{"formula": "NbVSe4", "sg": "P21/c", "xc": "r2SCAN", "mean distance from the Se site to its 3 nearest neighbours [Å]": 2.558}
{"formula": "TiPtSe4", "sg": "P2/m", "xc": "PBE+D3(BJ)", "mean distance from the Se site to its 3 nearest neighbours [Å]": 2.548}
{"formula": "TiMo2SnSe8", "sg": "C2/m", "xc": "PBEsol", "mean distance from the Se site to its 3 nearest neighbours [Å]": 2.587}